- low-cristobalite SiO$_{2}$(101) (single-silanol coverage: 4.9 nm⁻²), band of the Si-O stretch of OH bonded to Si (mixed with the motion of the slab's own bonds; the higher in wavenumber of 2 such; 2 modes per cell) at the reacting site after the step O-H* + SiMe3(NC4H8) → O-SiMe2(NC4H8)* + CH4, lateral cell size 1.6 nm²: r2SCAN+rVV10 (remark: such values missed their lab check in r2SCAN+rVV10; the product may have lower forms) intensity-weighted mean harmonic frequency 972 cm⁻¹, harmonic frequency with H replaced by D 949 cm⁻¹